Simulation summary

Within DFT-r2SCAN, CrPt6Sn (P4/mmm) is found to have a chromium electric field gradient (Vzz) of -0.75 ×10²¹ V/m², a modulus of the chromium nuclear quadrupole coupling e²Qq/h of 2.73 MHz and a Cr NQR frequency ν_NQR (highest line) of 1.37 MHz.